Simulation summary

IrSrO$_6$I [P312]
functional: DFT (PBEsol)
hole mass (harmonic mean over directions): 1.812 m_e
shear modulus (Hill average): 44.23 GPa
Young's modulus (Hill average): 114.9 GPa
elastic constant C11: 204.6 GPa
elastic constant C12: 102.6 GPa

PbCaBa$_2$Te$_4$ [P2/m]
functional: MVS
hole mass (harmonic mean over directions): 0.804 m_e

NaLiSn2F6 [R3]
functional: MS0
hole mass (harmonic mean over directions): 2.614 m_e

AlMgSiN$_3$ [P2$_1$]
functional: r2SCAN+rVV10
hole mass (harmonic mean over directions): 1.425 m_e

MgCs$_2$I$_3$Cl [Immm]
functional: DFT (r2SCAN)
remark: doubtful
hole mass (harmonic mean over directions): 4.231 m_e

BiSrNa [F$\bar{4}$3m]
functional: TM
remark: doubtful
hole mass (harmonic mean over directions): 2.695 m_e

ordered Mg$_{0.25}$Zn$_{0.75}$Te$_{0.25}$S$_{0.5}$Se$_{0.25}$ [Amm2]
functional: DFT (PBEsol)
hole mass (harmonic mean over directions): 0.371 m_e
shear modulus (Hill average): 24.00 GPa
Young's modulus (Hill average): 63.31 GPa
highest zone-centre vibration of the computed cell: 371.2 cm⁻¹
energy of mixing from MgZn3S3Se and MgZn3Te3Se in the Amm2 structure: 56.72 meV/atom
Poisson's ratio (Hill average): 0.319

ordered Cs$_{0.5}$Li$_{0.5}$AgTe [P$\bar{3}$m1]
functional: r2SCAN+D3(BJ)
hole mass (harmonic mean over directions): 0.269 m_e